Calculated properties

Calculations on a substitutional vanadium impurity at the silicon site in 4H-silicon carbide (4H polytype, charge -1, spin 1, on the quasi-cubic site of Si, about C3v symmetry, nucleus: C with 4 Si at 1.90 to 1.91 Å, 3.06 Å from the atom with the most spin) with HSE06 hybrid DFT yield a ¹³C Fermi contact term a of -0.72 MHz, a dipolar part of the ¹³C hyperfine interaction, (A∥ − A_iso)/2 of 0.67 MHz, a net unpaired spin inside the atomic Voronoi polyhedron of -0.002 electrons and a site-projected net spin of p character (PAW sphere) of -0.002 electrons.

With PBEsol on HSE06 geometries, we obtain for the aluminum–magnesium complex (Al_C–Mg_C) in carbon (Fd-3m) (charge +1, spin 1, about C3v symmetry, nucleus: C with 4 C at 1.53 to 1.54 Å, 2.39 Å from the atom with the most spin, mean of 6 alike) a ¹³C Fermi contact term a of 9.50 MHz, a dipolar part of the ¹³C hyperfine interaction, (A∥ − A_iso)/2 of 2.25 MHz and a net unpaired spin inside the atomic Voronoi polyhedron of 0.033 electrons.